Simulation summary

## Cr5O12 in R-3, (01-12) surface, on: cation
r²SCAN+U results
energy of adsorption of H2O at a metal or metalloid ion site: -1.48 eV
energy of adsorption of NH3 at a metal or metalloid ion site: -1.87 eV
cation-site adsorption energy of H2O relative to that of NH3: 0.39 eV

## AuWSbO6 in C2, (001) surface, on: cation
r²SCAN+U results
energy of adsorption of H2O at a metal or metalloid ion site: -1.42 eV
energy of adsorption of NH3 at a metal or metalloid ion site: -2.21 eV
cation-site adsorption energy of H2O relative to that of NH3: 0.79 eV

## PtHf7V8W4O48 in P1, (0 1 0) slab
r²SCAN results
energy of adsorption of H2O at a metal or metalloid ion site: -1.15 eV
energy of adsorption of NH3 at a metal or metalloid ion site: -1.49 eV
cation-site adsorption energy of H2O relative to that of NH3: 0.34 eV

## Sr3W2O9 in C2/c, (001) surface
r²SCAN results
energy of adsorption of H2O at a metal or metalloid ion site: -0.78 eV
energy of adsorption of CO at a metal or metalloid ion site: -0.28 eV
cation-site adsorption energy of CO relative to that of H2O: 0.50 eV

## mercury(II) molybdate in C2/c, (1 1 1) slab, on: cation
r²SCAN+U results
energy of adsorption of H2O at a metal or metalloid ion site: -0.72 eV
energy of adsorption of NH3 at a metal or metalloid ion site: -0.85 eV
cation-site adsorption energy of H2O relative to that of NH3: 0.13 eV

## HgTiO3 in R-3, (11-23) surface, on: cation
r²SCAN+U results
energy of adsorption of H2O at a metal or metalloid ion site: -0.74 eV
energy of adsorption of NH3 at a metal or metalloid ion site: -0.83 eV
cation-site adsorption energy of H2O relative to that of NH3: 0.09 eV

## V2Mo3O12 in Pca21, (010) surface, on: cation
r²SCAN+U results
energy of adsorption of H2O at a metal or metalloid ion site: -1.12 eV
energy of adsorption of NH3 at a metal or metalloid ion site: -1.62 eV
cation-site adsorption energy of H2O relative to that of NH3: 0.50 eV

## corundum-type cobalt sesquioxide, (0001) slab, on: cation
r²SCAN+U results
remark: with the H2O split
energy of adsorption of H2O at a metal or metalloid ion site: -0.82 eV
cation-site adsorption energy of H2O relative to that of NH3: 0.14 eV

## nickel dichromate in Pa-3, (1 0 0) slab
r²SCAN+U results
energy of adsorption of H2O at a metal or metalloid ion site: -0.90 eV
energy of adsorption of NH3 at a metal or metalloid ion site: -1.36 eV
cation-site adsorption energy of H2O relative to that of NH3: 0.45 eV

## Ni29Ir2O32 in Cm, (1 0 1) slab
r²SCAN+U results
energy of adsorption of H2O at a metal or metalloid ion site: -1.15 eV
energy of adsorption of NH3 at a metal or metalloid ion site: -1.86 eV
cation-site adsorption energy of H2O relative to that of NH3: 0.71 eV

## IrVO4 in Cmcm, (1 1 0) slab, on: cation
r²SCAN+U results
remark: with the H2O split
energy of adsorption of H2O at a metal or metalloid ion site: -3.28 eV
cation-site adsorption energy of H2O relative to that of NH3: -1.07 eV

## Tl2Cr3O12 in P21/c, (0 0 1) slab
r²SCAN+U results
energy of adsorption of H2O at a metal or metalloid ion site: -0.91 eV
energy of adsorption of NH3 at a metal or metalloid ion site: -1.36 eV
cation-site adsorption energy of H2O relative to that of NH3: 0.45 eV

## MnTi4O10 in I41/a, (211) surface, on: cation
r²SCAN results
energy of adsorption of H2O at a metal or metalloid ion site: -1.02 eV
energy of adsorption of NH3 at a metal or metalloid ion site: -1.49 eV
cation-site adsorption energy of H2O relative to that of NH3: 0.47 eV

## anatase (titania), (1 0 1) slab, on: cation
r²SCAN+U results
energy of adsorption of H2O at a metal or metalloid ion site: -0.87 eV
energy of adsorption of NH3 at a metal or metalloid ion site: -1.09 eV
cation-site adsorption energy of H2O relative to that of NH3: 0.22 eV

## AgVMoTeO8 in C2, (0 0 1) slab
r²SCAN results
energy of adsorption of H2O at a metal or metalloid ion site: -0.90 eV
energy of adsorption of NH3 at a metal or metalloid ion site: -1.17 eV
cation-site adsorption energy of H2O relative to that of NH3: 0.27 eV

## SrW2O6 in C2/m, (111) surface
r²SCAN+U results
energy of adsorption of H2O at a metal or metalloid ion site: -1.05 eV
energy of adsorption of NH3 at a metal or metalloid ion site: -1.17 eV
cation-site adsorption energy of H2O relative to that of NH3: 0.13 eV

## SrV3O9 in C2221, (0 1 0) slab
r²SCAN results
energy of adsorption of H2O at a metal or metalloid ion site: -0.85 eV

## gallium vanadate in C2221, (1 1 0) slab, on: cation
r²SCAN+U results
energy of adsorption of H2O at a metal or metalloid ion site: -1.24 eV
energy of adsorption of NH3 at a metal or metalloid ion site: -1.76 eV
cation-site adsorption energy of H2O relative to that of NH3: 0.53 eV

## Ti3O4 in P-1, (-1 1 1) slab, on: cation
r²SCAN+U results
remark: with the H2O split
energy of adsorption of H2O at a metal or metalloid ion site: -1.16 eV
cation-site adsorption energy of CO relative to that of H2O: 0.03 eV

## CaMnB2O6 in C2/c, (1 1 1) slab
r²SCAN results
energy of adsorption of H2O at a metal or metalloid ion site: -0.84 eV
energy of adsorption of NH3 at a metal or metalloid ion site: -1.03 eV
cation-site adsorption energy of H2O relative to that of NH3: 0.19 eV

## MnGeTeO6 in P312, (0001) slab, on: cation
r²SCAN+U results
energy of adsorption of H2O at a metal or metalloid ion site: -1.20 eV
energy of adsorption of NH3 at a metal or metalloid ion site: -1.39 eV
cation-site adsorption energy of H2O relative to that of NH3: 0.19 eV

## HgMn4In2Te4O24 in P-1, (0 0 1) slab, on: cation
r²SCAN+U results
energy of adsorption of H2O at a metal or metalloid ion site: -1.24 eV
energy of adsorption of NH3 at a metal or metalloid ion site: -1.91 eV
cation-site adsorption energy of H2O relative to that of NH3: 0.67 eV

## PtTi5O12 in P21212, (011) surface, on: cation
r²SCAN results
energy of adsorption of H2O at a metal or metalloid ion site: -2.06 eV
energy of adsorption of NH3 at a metal or metalloid ion site: -2.72 eV
cation-site adsorption energy of H2O relative to that of NH3: 0.66 eV

## HfTi2O6 in C2/m, (0 0 1) slab, on: cation
r²SCAN results
energy of adsorption of H2O at a metal or metalloid ion site: -0.85 eV
energy of adsorption of NH3 at a metal or metalloid ion site: -1.11 eV
cation-site adsorption energy of H2O relative to that of NH3: 0.25 eV